{"formula": "AuLi4Mg(11-20)", "sg": "No. 191", "xc": "DFT (r2SCAN)", "γ_surf [J m⁻²]": 0.7}
{"formula": "BN2Ti4", "sg": "No. 63", "xc": "DFT (r2SCAN)", "formation energy from the elements [eV per atom]": -1.4}
{"formula": "CuSi4Zr2(061)", "sg": "No. 63", "xc": "r2SCAN+rVV10", "WF [eV]": 4.6}
{"formula": "Al3Mn", "sg": "No. 194", "xc": "DFT (r2SCAN)", "bulk modulus B [GPa]": 94}
{"formula": "Sc4GeTe3", "sg": "P2/c", "xc": "DFT (r2SCAN)", "density ρ [g/cm^3]": 5.37, "formation energy ΔE_cp relative to the most competing phases [meV atom⁻¹]": 9, "atomization energy per atom [eV per atom]": 4.63, "D(E_F) [per eV per atom]": 0.47}
{"formula": "NbW2", "sg": "No. 69", "xc": "DFT (r2SCAN)", "formation energy from the elements [eV per atom]": 0.0}
{"formula": "defect chalcopyrite CdIn2Te4", "sg": "I-4", "xc": "DFT (r2SCAN)", "static dielectric constant": 11}
{"formula": "AlSiCN", "sg": "P3m1", "xc": "hybrid DFT (HSE06)", "computed VBM–CBM gap [eV]": 4.4}